First-principles data

| Crystal | Symmetry | Case | Theory | Remark | Result |
|---|---|---|---|---|---|
| vapor-phase oxidative addition reaction between Rh(acac)(CO) and CH<sub>4</sub> yielding RhH(acac)(CH<sub>3</sub>)(CO) | - | acac: acetylacetonate | ωB97M-V//ωB97X-D3(BJ) | this method missed its lab check on transition metals' reaction enthalpies; a species has a lower, rearranged form | reaction enthalpy at 298 K -25.5 kJ/mol; Gibbs energy of reaction at 100 °C and 1 bar 24.9 kJ/mol; Gibbs energy of reaction at 200 °C and 1 bar 38.5 kJ/mol; Gibbs energy of reaction at 300 °C and 1 bar 51.9 kJ/mol; Gibbs energy of reaction at 400 °C and 1 bar 65.0 kJ/mol |
| InGaZnO<sub>4</sub> | P2/m, No. 10 | V<sub>Zn</sub>–Si<sub>Ga</sub> center, Ga and Zn ordered in rows, charge -1, C1 symmetry, local vibrational mode: the 2nd highest of 4, mainly a stretch of O-Si | RPBE at r2SCAN's lattice | its lab check passed, but had no case like this | harmonic wavenumber 849 cm-1 |
| the (301) twin boundary in MnP-type NiSi | - | - | r2SCAN | not checked against measurements | grain boundary energy 0.71 J/m²; excess volume per area 0.18 Å |
| cyclo-CH<sub>2</sub>CH<sub>2</sub>CH<sub>2</sub>CH<sub>2</sub>CH<sub>2</sub>_ads at the Hf/N-terminated HfN(100) surface | - | - | optB88-vdW//rev-vdW-DF2 | the same calculation in rev-vdW-DF2 missed its lab check; the program warned about an electronic state | adsorption energy (negative if bound) -0.60 eV; formation energy (against CH4(g) and H2(g)) 2.88 eV |
| m-HfO<sub>2</sub> | - | N<sub>i</sub>–Si<sub>Hf</sub> center, charge +1, C1 symmetry, local vibrational mode: the 2nd highest of 4, mainly a stretch of O-Si | r2SCAN | its lab check passed, but had no case like this | isotope shift of the harmonic wavenumber (³⁰Si in place of ²⁸Si at the defect's Si) -11.5 cm-1; isotope shift of the harmonic wavenumber (¹⁸O in place of ¹⁶O at an O 1.62 Å from the defect's Si) -23.5 cm-1 |
| alpha-quartz SiO<sub>2</sub> | - | Cr<sub>Si</sub>, net spin 3 μB at charge -1 and 4 μB at charge -2, in a metastable form at charge -2 | r2SCAN | one charge would lose its carrier to a band; such values missed their lab check | relaxation energy (charge -1, from the geometry of charge -2) 1.43 eV; Huang Rhys factor (charge -1, from the geometry of charge -2) 43; effective phonon energy (charge -1, along the -1/-2 configuration coordinate) 28 meV; effective phonon energy (charge -2, along the -1/-2 configuration coordinate) 28 meV; emission width at 0 K (hole capture at charge -2) 0.63 eV |
| gas-phase reaction Ti(NEt2)4 → Ti(NEt2)3 + NEt2 | - | - | PBE0-D3(BJ) | - | Ti-N distance to the leaving ligand in the reactant 1.918 Å; total Wiberg-Mayer bond order to the leaving ligand 0.95; relaxed force constant of the bond that breaks 285 N/m; Bader charge on the leaving ligand in the reactant -0.54 e; electronic dissociation energy to unrelaxed fragments 362 kJ/mol |
| P_Pt in PtSi(011) (Si-terminated, site depth 1.0 Å) | - | axes b < a < c, P relaxes off the site | RPBE on rescaled rev-vdW-DF2 geometries | the same calculation in rev-vdW-DF2 missed its lab check on pure metals | substitution energy (P taken from gaseous PH3 minus 3/2 H2, Pt returned to solid Pt) 1.58 eV; segregation energy (from the like site 4.0 Å deep, negative if this site is favored) -1.12 eV |
| hexagonal MoTe<sub>2</sub> | - | Ti<sub>Mo</sub> | r2SCAN+rVV10 | - | Bader charge of the Ti atom (defect charge -1) 1.39 e; Bader charge of the Ti atom (defect charge -2) 1.37 e |
| gas-phase dissociative electron attachment e⁻ + Fe(chd)(CO)2 → Fe(chd)(CO)⁻ + CO | - | chd: 1,3-cyclohexadiene | PBE0-D3(BJ)//ωB97X-D3(BJ) | not checked against measurements; the double hybrid and the other functionals disagree; a ground state's spin is unsure | thermochemical threshold energy at 0 K 0.29 eV |
| bare Si(100), with buckled dimers (p(2×2)) | - | one impact of a neutral 15 eV Ar atom, incident along the normal, on a line that passes 1.79 Å from Si at the top and 0.84 Å from Si 1.4 Å below the top, slab at 0 K, depths below the host's highest atom, negative above it | r2SCAN molecular dynamics | one trajectory, not a mean | kinetic energy of the slab (at 204.1 fs) 4.54 eV; kinetic energy of the slab (at 288.1 fs) 5.15 eV |
| single In atom on freestanding monolayer 1H-WSe<sub>2</sub> with one W and three adjacent Se atoms removed from the upper face | - | where it lands from above | r2SCAN+rVV10 | - | Bader charge of In 0.48 e; Hirshfeld moment of In 0.03 μB; net spin moment 1 μB; shortest In-W distance 3.26 Å |
| gas-phase reaction vtms → Si(CH2)(CH3)2 + C2H4 | - | vtms: vinyltrimethylsilane, SiC5H12 | RPBE//PBE0-D3(BJ) | not checked against measurements | reaction enthalpy at 298 K 180.9 kJ/mol |
| planar-constrained layered hexagonal phase of Al<sub>0.67</sub>Sc<sub>0.33</sub>N with 2.08% of the cations replaced by Ca and 2.08% of the anions by O | - | stress-free, one quasi-random Al31Sc16CaN47O cell | r2SCAN | not checked against measurements | lattice constant a 3.446 Å; lattice constant c 4.304 Å |
| O-loss step CH<sub>3</sub>O* → CH<sub>3</sub>* + O* on the ScSi(010) slab (Sc/Si-terminated, bulk cell edges c < a < b) | - | - | r2SCAN+rVV10//rev-vdW-DF2 | not checked against measurements; the program warned about an electronic state | reaction energy (each species adsorbed separately) -0.78 eV |
| clean Si(001)-(2×1) with one top-layer C neighbour that is not bonded to the reaction site, at the nearest like site | - | reaction GeH4(g) → GeH3* + H* (dissociative adsorption) at the two atoms of one dimer (bare Si and bare Si), 2.36 nm² cell | RPBE//r2SCAN+rVV10 | r2SCAN+rVV10 missed its lab check on barriers | activation barrier (from the adsorbed state) 0.30 eV; transition-state energy (relative to the separated reactants) 0.25 eV; reverse barrier 2.09 eV |
| cleavage of the MoOCl–Br bond in gas-phase MoOClBr | - | - | PBE0-D3(BJ)//ωB97X-D3(BJ) | not checked against measurements | bond dissociation energy at 0 K 3.79 eV |
| wurtzite GaN with La on 16.7% of the cation sites | - | (0001) film at +1% biaxial strain, one quasi-random Ga40La8N48 cell, uniform polarization reversal through the layered hexagonal structure | r2SCAN+rVV10 | - | mean travel of the anions relative to the cations 1.238 Å; effective charge of an anion over its travel -3.01 e |
| TaSi<sub>2</sub> | P6<sub>2</sub>22, No. 180 | Na dissolved, rich limits set by the pure elements or spontaneous vacancies, ignoring other compounds | r2SCAN | not checked against measurements | equilibrium activation energy of diffusion as an interstitial, from its most stable site (Ta-rich) 5.14 eV; equilibrium activation energy of diffusion as an interstitial, from its most stable site (Si-rich) 4.97 eV |
| amorphous phase of In-Ga-Zn-O with 3:1:1 cation stoichiometry | - | In atom (with a share of the trapped electrons; neighbours O at 2.10, 2.25, 2.28 and 2.29 Å; nearest metal In at 2.78 Å; 4.9 Å from the defect) at interstitial H (charge -1; as a hydroxyl; nearest metals Zn at 2.5 Å, Ga at 2.5 Å, Zn at 2.5 Å, In at 2.6 Å and In at 2.8 Å) | r2SCAN | a learned potential made the glass; it may ionize in a larger cell; metals trap two of the electrons, and in HSE06 such forms are almost never as stable as charge +1; includes a lasting rearrangement of the glass | gain of s electrons in the atom's sphere (relative to the same atom without the defect) 0.14 |
| NiAl | Pm-3m | Pd on Ni's site at the antiphase boundary on (110), with a shift of 1/2[1-11], after sliding sideways from the ideal structure | PBEsol on r2SCAN geometries | not checked against measurements | segregation energy (on the site nearest the fault plane, negative if bound) -0.177 eV |
| Si<sub>2</sub>H<sub>6</sub> adsorbed on Mo(110) with an Cl precoverage of 8.9 nm⁻² | - | 1.12 nm² cell | rev-vdW-DF2 | an adsorbed state may be short-lived | net Bader charge on the adsorbate 0.01 e; work function change on adsorption 0.01 eV; highest harmonic wavenumber of the adsorbate 2163 cm-1 |
| V3Si | Pm-3n | antisite disorder, long-range order parameter 0.75, where 1 is ordered and 0 random | r2SCAN on PBEsol geometries | - | rough share of the projected density of states at the Fermi level (on V) 100 %; rough share of the projected density of states at the Fermi level (on Si) 0.0 % |
| CuAu-ordered GaAlAs<sub>2</sub> | - | Mn<sub>Ga</sub>, an ordered alloy, with the pure elements as reservoirs | r2SCAN with HSE06 band edges | not checked against measurements | formation energy with Fermi level in mid gap 0.44 eV; most stable charge with Fermi level in mid gap -1 e |